Relaxed structures from a DFT study of these cases:
- tricarbonyl(trimethylenemethane)ruthenium adsorbed on a full inhibitor layer of pinacolborane (bound by HBpin → HBpin*; 2.2 per nm²) on bare TiN(100)
- the reaction Ru(tmm)(CO)3 → Ru(tmm)(CO)2* + CO* (Ru(tmm)(CO)3 = tricarbonyl(trimethylenemethane)ruthenium) at a full inhibitor layer of pinacolborane (bound by HBpin → HBpin*; 2.2 per nm²) on bare TiN(100)
- the reaction [C6H13BO2]* + Ru(tmm)(CO)3 → [C6H13BO2]Ru(tmm)(CO)2* + CO (Ru(tmm)(CO)3 = tricarbonyl(trimethylenemethane)ruthenium) at a full inhibitor layer of pinacolborane (bound by HBpin → HBpin*; 2.2 per nm²) on bare TiN(100)
- tricarbonyl(trimethylenemethane)ruthenium adsorbed on a full inhibitor layer of pinacolborane (bound by HBpin → HBpin*; 2.2 per nm²), less one molecule per cell, on bare TiN(100)
- the reaction Ru(tmm)(CO)3 → Ru(tmm)(CO)2* + CO* (Ru(tmm)(CO)3 = tricarbonyl(trimethylenemethane)ruthenium) at a full inhibitor layer of pinacolborane (bound by HBpin → HBpin*; 2.2 per nm²), less one molecule per cell, on bare TiN(100)
- the reaction [C6H13BO2]* + Ru(tmm)(CO)3 → [C6H13BO2]Ru(tmm)(CO)2* + CO (Ru(tmm)(CO)3 = tricarbonyl(trimethylenemethane)ruthenium) at a full inhibitor layer of pinacolborane (bound by HBpin → HBpin*; 2.2 per nm²), less one molecule per cell, on bare TiN(100)

They can include metastable forms and reference structures, such as a clean host or a free molecule. Learned potentials proposed many of the starting structures, and made any amorphous part.

A slab (B3C25H45N80O9RuTi80), relaxed in r2SCAN+rVV10 with the first 80 atoms held:
243
Lattice="13.3585 0 0 0 13.3585 0 0 0 25" pbc="T T F"
N 0 0 6
N 6.679 0 6
Ti 4.676 0.668 6
Ti 11.355 0.668 6
N 2.672 1.336 6
N 9.351 1.336 6
Ti 0.668 2.004 6
Ti 7.347 2.004 6
N 5.343 2.672 6
N 12.023 2.672 6
Ti 3.34 3.34 6
Ti 10.019 3.34 6
N 1.336 4.008 6
N 8.015 4.008 6
Ti 6.011 4.676 6
Ti 12.691 4.676 6
N 4.008 5.343 6
N 10.687 5.343 6
Ti 2.004 6.011 6
Ti 8.683 6.011 6
N 0 6.679 6
N 6.679 6.679 6
Ti 4.676 7.347 6
Ti 11.355 7.347 6
N 2.672 8.015 6
N 9.351 8.015 6
Ti 0.668 8.683 6
Ti 7.347 8.683 6
N 5.343 9.351 6
N 12.023 9.351 6
Ti 3.34 10.019 6
Ti 10.019 10.019 6
N 1.336 10.687 6
N 8.015 10.687 6
Ti 6.011 11.355 6
Ti 12.691 11.355 6
N 4.008 12.023 6
N 10.687 12.023 6
Ti 2.004 12.691 6
Ti 8.683 12.691 6
Ti 0 0 8.112
Ti 6.679 0 8.112
N 4.676 0.668 8.112
N 11.355 0.668 8.112
Ti 2.672 1.336 8.112
Ti 9.351 1.336 8.112
N 0.668 2.004 8.112
N 7.347 2.004 8.112
Ti 5.343 2.672 8.112
Ti 12.023 2.672 8.112
N 3.34 3.34 8.112
N 10.019 3.34 8.112
Ti 1.336 4.008 8.112
Ti 8.015 4.008 8.112
N 6.011 4.676 8.112
N 12.691 4.676 8.112
Ti 4.008 5.343 8.112
Ti 10.687 5.343 8.112
N 2.004 6.011 8.112
N 8.683 6.011 8.112
Ti 0 6.679 8.112
Ti 6.679 6.679 8.112
N 4.676 7.347 8.112
N 11.355 7.347 8.112
Ti 2.672 8.015 8.112
Ti 9.351 8.015 8.112
N 0.668 8.683 8.112
N 7.347 8.683 8.112
Ti 5.343 9.351 8.112
Ti 12.023 9.351 8.112
N 3.34 10.019 8.112
N 10.019 10.019 8.112
Ti 1.336 10.687 8.112
Ti 8.015 10.687 8.112
N 6.011 11.355 8.112
N 12.691 11.355 8.112
Ti 4.008 12.023 8.112
Ti 10.687 12.023 8.112
N 2.004 12.691 8.112
N 8.683 12.691 8.112
N 6.681 -0.001 10.233
Ti 4.672 0.664 10.241
Ti 11.373 0.676 10.22
N 2.668 1.336 10.238
N 9.352 1.332 10.232
Ti 0.658 1.996 10.218
Ti 7.342 2.009 10.215
N 5.344 2.675 10.234
N 12.026 2.672 10.249
Ti 10.029 3.338 10.239
Ti 3.348 3.352 10.222
N 1.336 3.999 10.235
N 8.017 4.01 10.235
Ti 6.012 4.685 10.218
Ti 12.696 4.67 10.219
N 4.009 5.346 10.25
N 10.685 5.348 10.23
Ti 1.999 6.011 10.239
Ti 8.664 6.017 10.216
N 0.001 6.677 10.242
N 6.681 6.684 10.248
Ti 4.687 7.332 10.234
Ti 11.376 7.356 10.22
N 2.671 8.017 10.239
N 9.354 8.016 10.229
Ti 0.654 8.678 10.222
Ti 7.345 8.689 10.224
N 5.343 9.355 10.233
N 12.019 9.352 10.248
Ti 3.34 10.025 10.218
Ti 10.023 10.018 10.226
N 1.335 10.678 10.236
N 8.017 10.688 10.23
Ti 12.691 11.347 10.228
Ti 6.02 11.358 10.219
N 4.008 12.023 10.234
N 10.684 12.025 10.231
Ti 1.988 12.689 10.225
Ti 8.677 12.683 10.215
N 13.357 13.353 10.24
Ti 2.731 1.306 12.229
Ti 9.344 1.323 12.213
Ti 5.331 2.607 12.221
Ti 8.102 3.98 12.226
Ti 1.378 4.053 12.222
Ti 10.684 5.358 12.221
Ti 2.736 7.994 12.228
Ti 9.357 8.007 12.212
Ti 5.338 9.383 12.217
Ti 1.387 10.735 12.225
Ti 10.668 12.034 12.222
Ti 6.678 13.351 12.227
N 11.337 0.663 12.327
Ti 11.936 2.723 12.312
N 3.342 3.322 12.345
Ti 3.931 5.357 12.31
N 8.7 6.016 12.345
Ti 13.341 6.588 12.303
Ti 6.71 6.782 12.31
N 11.338 7.348 12.317
Ti 11.929 9.401 12.31
Ti 8.037 10.674 12.262
Ti 4.011 12.033 12.257
N 2.011 12.687 12.346
Ti 13.317 13.264 12.295
N 4.691 0.662 12.42
N 7.35 2.001 12.368
N 10.013 3.339 12.423
N 6.028 4.658 12.439
N 12.692 4.675 12.356
N 2.01 6.016 12.389
N 4.689 7.37 12.355
N 7.351 8.694 12.39
N 3.344 10.014 12.37
N 10.009 10.024 12.39
N 6.014 11.355 12.376
N 12.688 11.354 12.364
N 8.68 12.704 12.379
N 0.68 2.002 12.463
N 0.674 8.693 12.499
B 0.528 1.859 13.983
B 5.959 4.815 13.96
B 0.454 8.572 14.02
O 0.173 0.437 14.345
O 12.644 2.569 14.427
O 4.547 5.098 14.38
O 6.633 6.089 14.373
O 0.15 7.134 14.382
O 12.514 9.223 14.411
H 10.843 6.292 14.495
H 1.545 2.224 14.602
H 6.429 3.836 14.565
H 10.866 13.046 14.568
H 3.694 7.682 14.665
H 1.402 9.017 14.68
O 8.034 10.778 14.689
O 3.801 12.025 14.72
H 10.178 1.582 14.829
H 10.054 8.137 14.767
H 5.572 8.501 14.864
H 12.053 5.076 14.983
H 12.04 11.791 15.031
H 7.78 1.105 15.214
H 6.016 1.605 15.209
H 2.523 6.481 15.226
C 11.555 6.005 15.272
C 11.589 12.741 15.328
C 7.374 11.393 15.408
C 4.706 12.172 15.417
C 12.692 0.421 15.51
C 3.474 6.963 15.455
C 12.608 7.084 15.504
C 12.169 1.931 15.627
H 10.394 3.134 15.632
C 4.563 5.912 15.569
C 6.047 6.513 15.613
H 7.155 8.344 15.627
C 12.025 8.57 15.596
C 10.509 8.654 15.615
H 10.208 9.7 15.566
C 6.821 1.09 15.718
C 10.658 2.076 15.676
C 6.112 8.029 15.687
H 10.984 5.826 16.186
H 11.046 12.591 16.266
H 3.365 7.518 16.389
H 0.488 5.674 16.531
H 10.108 8.215 16.532
H 0.57 12.317 16.456
Ru 6.231 12.426 16.517
H 10.256 1.659 16.601
H 3.225 4.593 16.589
H 7.923 6.346 16.624
H 5.69 8.387 16.628
H 0.497 2.74 16.735
H 6.988 4.85 16.656
C 4.233 4.985 16.736
C 6.917 5.934 16.729
C 0.075 6.667 16.719
H 0.29 9.448 16.746
C 0.22 13.329 16.669
H 1.092 0.614 16.773
C 12.771 2.684 16.813
H 12.377 3.7 16.82
H 4.923 4.142 16.78
C 12.565 9.352 16.795
H 12.135 10.353 16.783
H 0.903 7.35 16.896
C 6.778 0.981 17.142
H 4.642 1.341 17.219
H 8.768 0.127 17.267
H 12.818 6.615 17.62
H 13.034 13.312 17.616
C 7.787 0.151 17.725
C 5.47 0.832 17.697
H 4.261 5.514 17.691
H 6.536 6.2 17.716
H 12.295 8.876 17.738
H 12.51 2.211 17.761
C 5.822 11.08 17.814
O 5.582 10.299 18.617
H 5.367 0.635 18.757
H 7.745 13.299 18.786

A slab (B3C25H45N80O9RuTi80), relaxed in r2SCAN+rVV10 with the first 80 atoms held:
243
Lattice="13.3585 0 0 0 13.3585 0 0 0 25" pbc="T T F"
N 0 0 6
N 6.679 0 6
Ti 4.676 0.668 6
Ti 11.355 0.668 6
N 2.672 1.336 6
N 9.351 1.336 6
Ti 0.668 2.004 6
Ti 7.347 2.004 6
N 5.343 2.672 6
N 12.023 2.672 6
Ti 3.34 3.34 6
Ti 10.019 3.34 6
N 1.336 4.008 6
N 8.015 4.008 6
Ti 6.011 4.676 6
Ti 12.691 4.676 6
N 4.008 5.343 6
N 10.687 5.343 6
Ti 2.004 6.011 6
Ti 8.683 6.011 6
N 0 6.679 6
N 6.679 6.679 6
Ti 4.676 7.347 6
Ti 11.355 7.347 6
N 2.672 8.015 6
N 9.351 8.015 6
Ti 0.668 8.683 6
Ti 7.347 8.683 6
N 5.343 9.351 6
N 12.023 9.351 6
Ti 3.34 10.019 6
Ti 10.019 10.019 6
N 1.336 10.687 6
N 8.015 10.687 6
Ti 6.011 11.355 6
Ti 12.691 11.355 6
N 4.008 12.023 6
N 10.687 12.023 6
Ti 2.004 12.691 6
Ti 8.683 12.691 6
Ti 0 0 8.112
Ti 6.679 0 8.112
N 4.676 0.668 8.112
N 11.355 0.668 8.112
Ti 2.672 1.336 8.112
Ti 9.351 1.336 8.112
N 0.668 2.004 8.112
N 7.347 2.004 8.112
Ti 5.343 2.672 8.112
Ti 12.023 2.672 8.112
N 3.34 3.34 8.112
N 10.019 3.34 8.112
Ti 1.336 4.008 8.112
Ti 8.015 4.008 8.112
N 6.011 4.676 8.112
N 12.691 4.676 8.112
Ti 4.008 5.343 8.112
Ti 10.687 5.343 8.112
N 2.004 6.011 8.112
N 8.683 6.011 8.112
Ti 0 6.679 8.112
Ti 6.679 6.679 8.112
N 4.676 7.347 8.112
N 11.355 7.347 8.112
Ti 2.672 8.015 8.112
Ti 9.351 8.015 8.112
N 0.668 8.683 8.112
N 7.347 8.683 8.112
Ti 5.343 9.351 8.112
Ti 12.023 9.351 8.112
N 3.34 10.019 8.112
N 10.019 10.019 8.112
Ti 1.336 10.687 8.112
Ti 8.015 10.687 8.112
N 6.011 11.355 8.112
N 12.691 11.355 8.112
Ti 4.008 12.023 8.112
Ti 10.687 12.023 8.112
N 2.004 12.691 8.112
N 8.683 12.691 8.112
N 6.68 0.001 10.238
Ti 4.673 0.668 10.241
Ti 11.373 0.675 10.221
N 2.669 1.336 10.237
N 9.352 1.331 10.234
Ti 0.66 1.997 10.219
Ti 7.346 2.02 10.225
N 5.346 2.674 10.243
N 12.024 2.671 10.249
Ti 3.349 3.341 10.222
Ti 10.022 3.338 10.233
N 1.337 4 10.231
N 8.02 4.008 10.222
Ti 6.027 4.678 10.242
Ti 12.693 4.668 10.217
N 4.014 5.344 10.232
N 10.684 5.348 10.233
Ti 1.995 6.012 10.233
Ti 8.661 6.004 10.224
N -0.001 6.676 10.239
Ti 4.693 7.34 10.233
Ti 11.374 7.358 10.221
N 2.672 8.017 10.236
N 9.352 8.013 10.234
Ti 0.654 8.679 10.218
Ti 7.343 8.685 10.226
N 5.343 9.355 10.236
Ti 3.34 10.025 10.216
Ti 10.023 10.02 10.226
N 1.335 10.681 10.234
N 8.017 10.687 10.23
Ti 12.691 11.346 10.229
Ti 6.02 11.353 10.218
N 4.008 12.024 10.235
N 10.684 12.025 10.233
Ti 1.988 12.694 10.224
Ti 8.677 12.683 10.217
N 13.356 13.355 10.24
N 6.682 6.682 10.255
N 12.019 9.352 10.251
Ti 2.73 1.307 12.231
Ti 9.347 1.318 12.216
Ti 5.313 2.615 12.241
Ti 1.376 4.058 12.215
Ti 3.953 5.347 12.23
Ti 10.685 5.358 12.223
Ti 2.736 7.998 12.222
Ti 9.356 8.004 12.215
Ti 5.332 9.381 12.223
Ti 1.386 10.744 12.22
Ti 10.671 12.031 12.223
Ti 6.676 13.354 12.232
N 11.337 0.663 12.33
Ti 11.937 2.723 12.309
Ti 8.102 3.973 12.266
N 8.699 6.028 12.335
Ti 13.332 6.584 12.297
Ti 6.683 6.791 12.321
N 11.339 7.348 12.326
Ti 11.938 9.4 12.312
Ti 8.034 10.673 12.26
Ti 4.012 12.032 12.255
N 2.011 12.69 12.344
Ti 13.314 13.267 12.295
N 4.688 0.663 12.416
N 7.344 1.986 12.362
N 3.34 3.337 12.365
N 10.018 3.336 12.418
N 12.693 4.674 12.357
N 2.013 6.015 12.362
N 4.676 7.362 12.377
N 7.347 8.695 12.393
N 3.342 10.019 12.367
N 10.012 10.021 12.39
N 6.013 11.353 12.377
N 12.689 11.354 12.365
N 8.68 12.7 12.382
N 0.681 2.003 12.459
N 6.026 4.649 12.483
N 0.681 8.689 12.469
B 0.534 1.864 13.98
B 6.47 4.706 13.963
B 0.518 8.545 13.99
H 7.635 4.149 14.107
O 0.182 0.443 14.344
O 12.653 2.574 14.427
H 3.83 6.15 14.416
O 6.594 6.122 14.378
O 0.182 7.118 14.352
O 12.62 9.237 14.427
H 1.555 2.228 14.595
H 10.875 6.339 14.559
H 1.524 8.926 14.617
H 10.88 13.036 14.593
O 8.058 10.679 14.688
O 3.821 12.083 14.731
H 10.199 1.589 14.814
H 10.154 8.238 14.824
O 5.608 4.079 14.946
H 12.066 5.097 15.02
H 12.071 11.794 15.044
H 3.121 4.65 15.095
H 7.94 1.006 15.236
H 6.216 1.642 15.27
C 3.728 5.531 15.316
C 11.6 6.039 15.319
H 4.858 7.895 15.253
C 11.614 12.74 15.346
C 7.393 11.317 15.381
C 4.744 12.205 15.409
C 12.71 0.428 15.515
C 12.689 7.09 15.51
C 12.18 1.937 15.628
H 10.398 3.132 15.635
C 12.148 8.592 15.626
C 6.985 1.045 15.747
C 10.669 2.075 15.671
C 6.159 6.232 15.743
C 10.636 8.717 15.678
H 10.364 9.773 15.66
C 5.09 5.084 15.831
H 6.445 8.349 15.889
H 3.19 6.152 16.036
C 5.626 7.632 15.982
H 11.052 5.879 16.251
H 8.164 6.666 16.346
H 11.085 12.584 16.29
H 7.751 4.949 16.466
H 0.58 5.647 16.47
H 0.606 12.337 16.458
Ru 6.292 12.383 16.495
H 10.26 1.645 16.588
C 7.376 5.963 16.623
H 10.24 8.27 16.593
H 0.503 2.756 16.736
C 0.209 6.652 16.68
H 0.466 9.424 16.734
C 0.252 13.348 16.669
H 1.121 0.639 16.76
C 12.777 2.694 16.813
H 12.377 3.708 16.821
H 1.066 7.313 16.799
C 12.741 9.354 16.811
H 12.335 10.365 16.816
H 5.206 7.722 16.986
C 6.951 0.889 17.166
H 4.138 3.741 17.203
C 4.939 4.483 17.218
H 8.891 13.279 17.244
H 4.838 1.354 17.276
H 5.857 3.991 17.537
H 13.008 6.623 17.617
H 13.075 13.334 17.621
C 5.641 0.788 17.732
H 7.144 6.096 17.682
C 7.917 13.344 17.712
H 12.519 2.22 17.762
H 12.484 8.879 17.76
C 5.828 11.023 17.759
H 4.672 5.252 17.948
O 5.565 10.236 18.547
H 5.54 0.568 18.787
H 7.873 13.104 18.767

A slab (B3C18H39N80O6Ti80), relaxed in r2SCAN+rVV10 with the first 80 atoms held:
226
Lattice="13.3585 0 0 0 13.3585 0 0 0 25" pbc="T T F"
N 0 0 6
N 6.679 0 6
Ti 4.676 0.668 6
Ti 11.355 0.668 6
N 2.672 1.336 6
N 9.351 1.336 6
Ti 0.668 2.004 6
Ti 7.347 2.004 6
N 5.343 2.672 6
N 12.023 2.672 6
Ti 3.34 3.34 6
Ti 10.019 3.34 6
N 1.336 4.008 6
N 8.015 4.008 6
Ti 6.011 4.676 6
Ti 12.691 4.676 6
N 4.008 5.343 6
N 10.687 5.343 6
Ti 2.004 6.011 6
Ti 8.683 6.011 6
N 0 6.679 6
N 6.679 6.679 6
Ti 4.676 7.347 6
Ti 11.355 7.347 6
N 2.672 8.015 6
N 9.351 8.015 6
Ti 0.668 8.683 6
Ti 7.347 8.683 6
N 5.343 9.351 6
N 12.023 9.351 6
Ti 3.34 10.019 6
Ti 10.019 10.019 6
N 1.336 10.687 6
N 8.015 10.687 6
Ti 6.011 11.355 6
Ti 12.691 11.355 6
N 4.008 12.023 6
N 10.687 12.023 6
Ti 2.004 12.691 6
Ti 8.683 12.691 6
Ti 0 0 8.112
Ti 6.679 0 8.112
N 4.676 0.668 8.112
N 11.355 0.668 8.112
Ti 2.672 1.336 8.112
Ti 9.351 1.336 8.112
N 0.668 2.004 8.112
N 7.347 2.004 8.112
Ti 5.343 2.672 8.112
Ti 12.023 2.672 8.112
N 3.34 3.34 8.112
N 10.019 3.34 8.112
Ti 1.336 4.008 8.112
Ti 8.015 4.008 8.112
N 6.011 4.676 8.112
N 12.691 4.676 8.112
Ti 4.008 5.343 8.112
Ti 10.687 5.343 8.112
N 2.004 6.011 8.112
N 8.683 6.011 8.112
Ti 0 6.679 8.112
Ti 6.679 6.679 8.112
N 4.676 7.347 8.112
N 11.355 7.347 8.112
Ti 2.672 8.015 8.112
Ti 9.351 8.015 8.112
N 0.668 8.683 8.112
N 7.347 8.683 8.112
Ti 5.343 9.351 8.112
Ti 12.023 9.351 8.112
N 3.34 10.019 8.112
N 10.019 10.019 8.112
Ti 1.336 10.687 8.112
Ti 8.015 10.687 8.112
N 6.011 11.355 8.112
N 12.691 11.355 8.112
Ti 4.008 12.023 8.112
Ti 10.687 12.023 8.112
N 2.004 12.691 8.112
N 8.683 12.691 8.112
N 6.68 0.002 10.235
Ti 4.675 0.676 10.235
Ti 11.375 0.674 10.222
N 2.668 1.335 10.238
N 9.353 1.333 10.233
Ti 0.66 1.997 10.22
Ti 7.345 2.021 10.222
N 5.347 2.677 10.245
N 12.024 2.671 10.249
Ti 3.348 3.34 10.223
Ti 10.022 3.337 10.232
N 1.337 4.001 10.232
N 8.02 4.008 10.22
Ti 6.027 4.678 10.244
Ti 12.693 4.668 10.216
N 4.013 5.344 10.233
N 10.683 5.348 10.233
Ti 1.996 6.013 10.234
Ti 8.661 6.005 10.224
N 13.357 6.676 10.239
Ti 4.692 7.339 10.233
Ti 11.373 7.358 10.22
N 2.671 8.015 10.237
N 9.352 8.013 10.233
Ti 0.652 8.68 10.22
Ti 7.34 8.678 10.221
N 5.343 9.355 10.235
Ti 3.338 10.017 10.212
Ti 10.029 10.019 10.225
N 1.335 10.68 10.236
N 8.018 10.687 10.233
Ti 12.691 11.347 10.229
Ti 6.018 11.352 10.202
N 4.007 12.025 10.236
N 10.684 12.026 10.232
Ti 1.984 12.694 10.224
Ti 8.68 12.691 10.209
N 13.356 13.355 10.242
N 6.681 6.68 10.256
N 12.02 9.352 10.251
Ti 2.731 1.305 12.234
Ti 9.344 1.316 12.218
Ti 5.315 2.611 12.25
Ti 1.376 4.055 12.217
Ti 3.953 5.346 12.233
Ti 10.684 5.359 12.222
Ti 2.735 7.998 12.224
Ti 9.355 8.008 12.215
Ti 5.333 9.383 12.225
Ti 1.389 10.744 12.223
Ti 8.026 10.679 12.226
Ti 4.022 12.029 12.225
Ti 10.668 12.031 12.224
Ti 6.678 13.353 12.227
N 11.335 0.662 12.326
Ti 11.934 2.723 12.31
Ti 8.102 3.974 12.263
N 8.699 6.03 12.334
Ti 13.331 6.584 12.298
Ti 6.682 6.792 12.324
N 11.337 7.349 12.323
Ti 11.935 9.402 12.313
Ti 13.316 13.267 12.299
N 4.688 0.655 12.418
N 7.344 1.985 12.359
N 3.34 3.335 12.366
N 10.017 3.337 12.413
N 12.692 4.673 12.356
N 2.012 6.014 12.364
N 4.675 7.363 12.377
N 7.348 8.703 12.402
N 3.346 10.025 12.376
N 10.003 10.026 12.402
N 6.017 11.356 12.378
N 12.69 11.355 12.364
N 2.022 12.686 12.363
N 8.677 12.694 12.385
N 0.679 2.003 12.465
N 6.028 4.65 12.473
N 0.68 8.69 12.474
B 0.51 1.869 13.988
B 6.472 4.7 13.957
B 0.505 8.543 13.995
H 7.643 4.157 14.097
O 0.171 0.444 14.347
O 12.611 2.562 14.418
H 3.818 6.108 14.42
O 6.585 6.116 14.378
O 0.167 7.115 14.351
O 12.602 9.232 14.424
H 10.858 6.324 14.545
H 1.512 2.256 14.614
H 1.504 8.925 14.629
H 10.876 13.007 14.564
H 10.15 1.541 14.793
H 10.134 8.206 14.802
O 5.618 4.057 14.925
H 12.052 5.086 15.011
H 12.073 11.776 15.033
H 3.124 4.599 15.094
C 3.724 5.483 15.318
C 11.583 6.027 15.306
H 4.825 7.857 15.268
C 11.602 12.717 15.326
C 12.683 0.418 15.509
C 12.666 7.083 15.503
C 12.13 1.917 15.615
C 10.616 2.034 15.648
H 10.332 3.087 15.615
C 12.118 8.583 15.616
H 10.324 9.755 15.624
C 6.147 6.207 15.745
C 10.604 8.7 15.653
C 5.093 5.045 15.824
H 6.404 8.329 15.908
H 3.184 6.097 16.041
C 5.597 7.598 15.994
H 11.031 5.866 16.236
H 8.148 6.66 16.348
H 11.058 12.562 16.26
H 7.754 4.938 16.458
H 0.554 5.642 16.47
H 0.578 12.341 16.473
H 10.21 1.592 16.561
C 7.369 5.946 16.622
H 10.205 8.259 16.569
H 0.434 2.754 16.739
C 0.18 6.646 16.678
H 0.422 9.414 16.745
C 0.213 13.349 16.674
H 1.076 0.647 16.776
C 12.707 2.683 16.804
H 12.299 3.693 16.804
H 1.036 7.309 16.803
C 12.696 9.344 16.809
H 12.29 10.355 16.812
H 5.174 7.673 16.999
H 4.178 3.653 17.171
C 4.952 4.422 17.202
H 5.883 3.954 17.518
H 12.975 6.615 17.612
H 13.023 13.334 17.618
H 7.137 6.069 17.681
H 12.442 2.21 17.751
H 12.429 8.868 17.754
H 4.66 5.172 17.941

A slab (B3C18H39N80O6Ti80), relaxed in r2SCAN+rVV10 with the first 80 atoms held:
226
Lattice="13.3585 0 0 0 13.3585 0 0 0 25" pbc="T T F"
N 0 0 6
N 6.679 0 6
Ti 4.676 0.668 6
Ti 11.355 0.668 6
N 2.672 1.336 6
N 9.351 1.336 6
Ti 0.668 2.004 6
Ti 7.347 2.004 6
N 5.343 2.672 6
N 12.023 2.672 6
Ti 3.34 3.34 6
Ti 10.019 3.34 6
N 1.336 4.008 6
N 8.015 4.008 6
Ti 6.011 4.676 6
Ti 12.691 4.676 6
N 4.008 5.343 6
N 10.687 5.343 6
Ti 2.004 6.011 6
Ti 8.683 6.011 6
N 0 6.679 6
N 6.679 6.679 6
Ti 4.676 7.347 6
Ti 11.355 7.347 6
N 2.672 8.015 6
N 9.351 8.015 6
Ti 0.668 8.683 6
Ti 7.347 8.683 6
N 5.343 9.351 6
N 12.023 9.351 6
Ti 3.34 10.019 6
Ti 10.019 10.019 6
N 1.336 10.687 6
N 8.015 10.687 6
Ti 6.011 11.355 6
Ti 12.691 11.355 6
N 4.008 12.023 6
N 10.687 12.023 6
Ti 2.004 12.691 6
Ti 8.683 12.691 6
Ti 0 0 8.112
Ti 6.679 0 8.112
N 4.676 0.668 8.112
N 11.355 0.668 8.112
Ti 2.672 1.336 8.112
Ti 9.351 1.336 8.112
N 0.668 2.004 8.112
N 7.347 2.004 8.112
Ti 5.343 2.672 8.112
Ti 12.023 2.672 8.112
N 3.34 3.34 8.112
N 10.019 3.34 8.112
Ti 1.336 4.008 8.112
Ti 8.015 4.008 8.112
N 6.011 4.676 8.112
N 12.691 4.676 8.112
Ti 4.008 5.343 8.112
Ti 10.687 5.343 8.112
N 2.004 6.011 8.112
N 8.683 6.011 8.112
Ti 0 6.679 8.112
Ti 6.679 6.679 8.112
N 4.676 7.347 8.112
N 11.355 7.347 8.112
Ti 2.672 8.015 8.112
Ti 9.351 8.015 8.112
N 0.668 8.683 8.112
N 7.347 8.683 8.112
Ti 5.343 9.351 8.112
Ti 12.023 9.351 8.112
N 3.34 10.019 8.112
N 10.019 10.019 8.112
Ti 1.336 10.687 8.112
Ti 8.015 10.687 8.112
N 6.011 11.355 8.112
N 12.691 11.355 8.112
Ti 4.008 12.023 8.112
Ti 10.687 12.023 8.112
N 2.004 12.691 8.112
N 8.683 12.691 8.112
N 6.681 -0.001 10.233
Ti 4.676 0.675 10.233
Ti 11.377 0.674 10.221
N 2.669 1.335 10.239
N 9.353 1.333 10.231
Ti 0.658 1.996 10.22
Ti 7.34 2.01 10.212
N 5.344 2.678 10.236
N 12.025 2.672 10.25
Ti 10.027 3.335 10.238
Ti 3.347 3.351 10.224
N 1.336 4 10.237
N 8.015 4.01 10.235
Ti 6.01 4.685 10.224
Ti 12.696 4.67 10.219
N 10.685 5.347 10.23
Ti 1.999 6.013 10.241
Ti 8.666 6.016 10.217
N 0 6.677 10.243
N 6.681 6.68 10.247
Ti 4.685 7.333 10.232
Ti 11.375 7.355 10.219
N 2.669 8.015 10.239
N 9.353 8.016 10.228
Ti 0.652 8.68 10.228
Ti 7.341 8.677 10.217
N 5.343 9.354 10.231
N 12.021 9.352 10.246
Ti 3.337 10.014 10.214
Ti 10.031 10.017 10.222
N 1.335 10.678 10.239
N 8.018 10.688 10.232
Ti 12.692 11.348 10.228
Ti 6.017 11.357 10.201
N 4.007 12.023 10.236
N 10.684 12.026 10.231
Ti 1.984 12.688 10.227
Ti 8.682 12.694 10.208
N 0 13.354 10.242
N 4.008 5.346 10.25
Ti 2.733 1.303 12.232
Ti 9.341 1.319 12.215
Ti 5.332 2.603 12.229
Ti 1.377 4.05 12.226
Ti 8.098 3.979 12.225
Ti 10.682 5.359 12.22
Ti 2.735 7.995 12.23
Ti 9.354 8.01 12.211
Ti 5.341 9.384 12.217
Ti 1.39 10.736 12.231
Ti 8.026 10.68 12.222
Ti 4.023 12.028 12.225
Ti 10.667 12.034 12.223
Ti 6.681 13.349 12.227
N 11.335 0.663 12.322
Ti 11.931 2.721 12.314
N 3.342 3.319 12.348
Ti 3.93 5.358 12.314
N 8.699 6.017 12.345
Ti 13.34 6.587 12.304
Ti 6.711 6.779 12.31
N 11.335 7.348 12.313
N 4.689 7.369 12.349
Ti 11.927 9.401 12.308
Ti 13.322 13.265 12.299
N 4.691 0.654 12.417
N 7.351 1.999 12.367
N 10.01 3.339 12.419
N 6.026 4.658 12.446
N 12.69 4.674 12.357
N 2.008 6.016 12.391
N 7.352 8.701 12.393
N 3.349 10.02 12.382
N 10.001 10.027 12.396
N 6.019 11.355 12.377
N 12.688 11.354 12.362
N 2.022 12.683 12.366
N 8.678 12.695 12.385
N 0.678 2.002 12.471
N 0.672 8.694 12.506
B 0.502 1.864 13.994
B 5.944 4.821 13.97
B 0.435 8.573 14.027
O 0.163 0.437 14.348
O 12.597 2.553 14.419
O 4.532 5.127 14.378
O 6.628 6.095 14.372
O 0.133 7.135 14.383
O 12.485 9.218 14.404
H 10.833 6.259 14.483
H 10.856 13.017 14.53
H 1.497 2.252 14.626
H 6.391 3.836 14.581
H 3.685 7.724 14.63
H 10.03 8.076 14.726
H 1.369 9.026 14.697
H 10.134 1.544 14.795
H 5.555 8.524 14.812
H 12.055 5.06 14.985
H 12.038 11.77 15.002
H 2.51 6.528 15.198
C 11.545 5.984 15.265
C 11.572 12.714 15.296
C 3.461 7.012 15.424
C 12.66 0.404 15.499
C 12.582 7.079 15.498
H 10.143 9.664 15.491
C 12.116 1.906 15.614
H 10.325 3.084 15.629
C 4.547 5.959 15.556
C 6.035 6.553 15.597
C 6.107 8.07 15.636
H 7.15 8.382 15.55
C 10.46 8.622 15.568
C 11.979 8.559 15.579
C 10.603 2.029 15.653
H 10.969 5.805 16.176
H 11.016 12.557 16.223
H 3.348 7.577 16.352
H 0.468 5.687 16.541
H 10.05 8.198 16.487
H 0.528 12.307 16.465
H 10.198 1.582 16.563
H 3.197 4.67 16.596
H 7.902 6.405 16.625
H 5.702 8.455 16.574
H 0.427 2.727 16.739
H 6.968 4.909 16.677
C 4.208 5.054 16.737
C 6.896 5.994 16.73
C 0.047 6.678 16.72
C 0.17 13.317 16.673
H 1.038 0.605 16.794
C 12.7 2.664 16.805
H 12.299 3.677 16.809
H 4.888 4.206 16.795
C 12.484 9.345 16.788
H 0.209 9.457 16.76
H 12.041 10.34 16.772
H 0.87 7.369 16.893
H 12.789 6.628 17.619
H 12.966 13.296 17.608
H 12.432 2.189 17.75
H 4.241 5.601 17.681
H 6.508 6.276 17.71
H 12.203 8.863 17.725
